Task: estimate the ωB97X-D3(BJ) result for the gas-phase insertion reaction of SiCl₂ with SnCl₂ giving Sn(SiCl₃)Cl.
Answer: interatomic distance of the former Sn–Cl bond in the product 3.87 angstrom, BO_Mayer(Sn–Cl) of the broken bond in the product 0.04, d(Sn–Si) of the new bond in the product 2.61 angstrom, Mayer bond order (MBO) of the newly formed Sn–Si bond in the product 0.89, d(Si–Cl) of the new bond in the product 2.05 angstrom and Mayer bond order (MBO) of the newly formed Si–Cl bond in the product 1.17